With PBEsol, we obtain for IrRu$_3$Sr$_8$ (space group No. 221) a formation energy of 0.43 eV per atom.

Calculations on InAl2P2N (space group I-4m2) with r2SCAN yield a formation energy of -0.60 eV per atom.